formula & symmetry & theory & r2SCAN+U mean linear CTE at 300 K [10⁻⁶/K] & average linear CTE (300–1000 K, r2SCAN+U) [10⁻⁶/K] & thermodynamic Grüneisen parameter at 300 K from r2SCAN with a Hubbard U correction & product of volumetric thermal expansion coefficient and isothermal bulk modulus at 300 K (r2SCAN+U) [MPa/K] \\
\hline
Ni$_{2}$Mn$_{3}$O$_{8}$ & C2/m & r²SCAN+U, quasi-harmonic to first order & 6.4 & 8.2 & 0.94 & 2.76 \\